DFT results

Co2Al5 intermetallic (P6_3/mmc), neutral vacant aluminum site (next to 6 Al and 6 Co), supercell of 28 atoms by DFT (PBEsol) → D(E) averaged from about 0.4 eV below to about 0.4 eV above EF 0.432 states/eV per atom
HfGe3O8 (Cmmm), N substituting for O (site 1 of 3), 12.5% N by DFT (PBE) → total spin magnetic moment of the cell 1 μB, maximum spin magnetic moment on a single atom 0.330 μB
HfNbCN (P-6m2), neutral vacant hafnium site, 32-atom cell, chemical potentials of the pure elements by DFT (r2SCAN) (remark: doubtful: it includes the strain energy of another functional's geometry) → formation energy 4.97 eV
Li4Zn4As3P (P-43m) by HSEsol (remark: doubtful: it includes the strain energy of another functional's geometry) → energy relative to the composition-weighted average of LiZnP and LiZnAs in their F-43m forms 2.335 meV per atom
scandium indium nitride Sc3InN4 (R-3m), (11-20) surface, 4.8 Å thin film by DFT (PBEsol) → mean nearest-neighbour distance 2.171 Å, distance between the top and bottom atomic planes of the slab 3.318 Å, minimum atomic pair distance r_min 2.062 Å
hafnium tantalum tungsten carbide Hf3TaWC5 (Imm2) by DFT (PBEsol) → E_form -0.73 eV/atom
PbSi3Ge2Sn2 (Fmm2) by PET-OMAD-S (machine-learned potential) → compression modulus 56 GPa
PtAu4 intermetallic (R-3m), lead atom occupying a platinum lattice site, 1-in-7 replacement by DFT (PBEsol) → lattice parameter along the a axis 2.855 Å, cell parameter along the c axis 35.74 Å, average distance from the dopant site to its 12 nearest neighbors 2.913 Å, change in average atomic volume 1.680 %
(110)-oriented zinc blende CdS surface, 10.3 Å thin film by DFT (PBEsol) → specific surface energy 0.44 J m-2
scandium aluminum nitride ScAlN2 (P4/mmm), (110) surface, 6.4 Å thin film by HSEsol → electron affinity χ 1.95 eV
barium aluminum telluride BaAl2Te4 (I422), (100) surface, 16.9 Å thin film by DFT (PBEsol) → mean nearest-neighbour distance 2.760 Å, distance between the top and bottom atomic planes of the slab 15.67 Å, minimum atomic pair distance r_min 2.622 Å
4H-SnS2 (P6_3mc), 2D form, 4-layer-thick film by HSE06@PBE (remark: doubtful) → electron affinity χ 5.13 eV [measured: SnS2 (P-3m1): electron affinity = 4.16 eV (single crystal, 300 K, slight surface contamination, possible band bending, XPS and IPES)]
nickel antimonide Ni3Sb (Pmmn), (100) surface, 4.3 Å thin film by DFT (PBE) (remark: doubtful) → D(E) averaged from about 0.2 eV below to about 0.2 eV above EF 1.134 states/eV per atom
CuAg3O2 (R-3m) by DFT (r2SCAN) → directionally averaged hole effective mass (harmonic mean) 0.507 mₑ, maximum phonon frequency at Γ (simulation cell) 650.9 cm⁻¹, energy relative to the composition-weighted average of Cu2O and Ag2O in their Pn-3m forms -25.53 meV per atom
Ge3C5 (P-43m), arsenic atom occupying a germanium lattice site, 1-in-24 replacement by DFT (LDA) (remark: doubtful: it includes the strain energy of another functional's geometry) → substitution energy E_sub 1.90 eV
2H-BaCoO3 (P6_3/mmc), strontium atom occupying a barium lattice site, 25% Sr doping by DFT (LDA) → spin polarization P close to the Fermi level -66.59 %, total spin magnetic moment of the cell 3.99 μB, maximum spin magnetic moment on a single atom 0.787 μB